First-principles data

Compound & Space group & expt. & Method & Formation energy [eV/atom] \\
\hline
ThBrF3 & Pnma & - & r2SCAN+rVV10 & -3.86 \\
RhSi$_2$ & #225 & - & PBE & -0.49 \\
Li$_2$O$_3$Si & #36 & formation enthalpy = -2.8187 eV/atom (298 K, crystalline, from the elements) & PBEsol & -2.59 \\
CrB-type PtTh & - & - & r2SCAN+rVV10 & -1.27 \\
Ba$_2$Bi$_2$O$_5$ & #55 & - & r2SCAN+rVV10 & -2.14 \\
BiCaCu & #194 & - & r2SCAN+rVV10 & -0.57 \\
BiMg$_2$O$_6$V & #63 & - & r2SCAN & -2.48 \\
Ba2AuGe & Pmma & - & PBE & -0.64 \\
Cs2SeS & Pmc21 & - & r2SCAN+rVV10 & -1.16 \\
YScO2Te & Cmmm & - & HSE06 & -3.03 \\
AsBe$_4$ITe$_2$ & #82 & - & r2SCAN+rVV10 & -0.36 \\
O$_6$PbTa$_2$ & #15 & - & r2SCAN & -2.76 \\
cubic Na$_3$SbSe$_4$ & - & - & r2SCAN+rVV10 & -0.88 \\
BiClMoO$_4$ & #12 & - & HSE06+D3 & -1.57 \\
Cu$_4$S$_4$Ti & #121 & - & HSE06+D3 & -0.70 \\
Co$_2$NiTi & #123 & - & r2SCAN & -0.27 \\
clinopyroxene-type LiO$_3$V & - & - & r2SCAN & -2.53 \\
BaClO$_2$Sb & #63 & - & r2SCAN & -2.33 \\
Ba$_2$FO$_3$Y & #129 & - & r2SCAN & -3.47 \\
Sc$_5$Si$_6$ & #65 & - & r2SCAN & -0.76 \\
HfCu2P2 & P-3m1 & - & r2SCAN & -0.72 \\
Fe$_{15}$Ge$_{13}$ & #166 & - & r2SCAN & -0.01 \\
zinc-blende HgSe & - & formation enthalpy = -60 kJ/mol, or -0.311 eV/atom (α, 298.15 K, third-law evaluation, gas flow vapour pressure) & r2SCAN & -0.26 \\
Mg2Rh2Al & Immm & - & r2SCAN & -0.59 \\
cubic perovskite F$_3$HgRb & - & - & r2SCAN & -2.16 \\
BeO$_4$Rb$_2$Ti & #216 & - & r2SCAN & -2.66 \\
CuScTe2 & I-42d & - & r2SCAN+rVV10 & -0.71 \\
Cs5GdO4 & Cmc21 & - & r2SCAN & -1.76 \\
As$_4$P$_2$Pt$_4$Tl & #15 & - & r2SCAN & -0.52 \\
Ag3TaS4 & P-43m & - & r2SCAN & -0.55 \\
BiClHgO$_2$ & #63 & - & r2SCAN+rVV10 & -0.99 \\
F$_4$Sn & #141 & F4Sn (I4/mmm): formation enthalpy = -1188 kJ/mol (298.15 K) & r2SCAN+rVV10 & -2.68 \\